First-principles data

Crystal, Symmetry, Case, Functional, Result
Ca2PtRhSi2, P21/m, "+1.5% biaxial strain in the (001) plane, other dimensions held", r²SCAN, density of states within about 0.4 eV of the Fermi energy 0.547 states/eV per atom; strain energy E_s 4.206 meV per atom; average in-plane stress (tensile positive) 2.163 GPa
rhombohedral ordered Ca0.5Sr0.5S0.5Te0.5, R3m, -, DD-r2SCANH+SOC, calculated energy gap 2.66 eV
orthorhombic ordered Ta0.5Nb0.5As, Imm2, -1.2% (001) biaxial strain, HSE, calculated energy gap 0.00 eV
orthorhombic Ta3N5, Cmcm, +0.5% (100) biaxial strain, HSE, calculated energy gap 2.26 eV
tetragonal Ta3Mo2Rh, P4/mmm, -, SevenNet-l3i5 (machine-learned potential), lowest optical phonon frequency at Γ (imaginary shown as negative) 62.84 cm^-1
TiReSe2Te2, C2/m, -, vdW-DF2, density of states within about 0.4 eV of the Fermi energy 0.471 states/eV per atom
AuMnO2, R-3m, -, mBEEF, density of states within about 0.2 eV of the Fermi energy 0.429 states/eV per atom; ⟨v_F⟩ 2.506 10⁵ m/s; spin polarization near the Fermi level 99.99 %; max. atomic spin moment m_s 3.940 μ_B
rhombohedral ZrS2, R-3m, -, rev-vdW-DF2, volume 22.7 Å^3/atom
monoclinic SnSi4Ge4C, Cm, +0.75% (100) biaxial strain, GFN1-xTB (tight binding), volume 20.9 Å^3/atom
orthorhombic CS2, Cmce, -, HSE06+BSE, E_b^exc of the direct-exciton ground state 2.994 eV; spectral position of the lowest-energy bright exciton 3.367 eV; onset energy of strong light absorption (abs. coeff. 10/μm) 3.334 eV
Ti5Cu3, P4/mmm, -, GGA-PBEsol, volume 14.6 Å^3/atom
tetragonal Nb3MoRu2, P4/mmm, uniaxially strained by -0.75% along [001], GGA-PBEsol, strain energy E_s 0.893 meV per atom; uniaxial normal stress (compression negative) -2.170 GPa